Computed values

SnZn7S7Se [P3m1, No. 156] by DFT-r2SCAN -> calculated energy gap 0.41 eV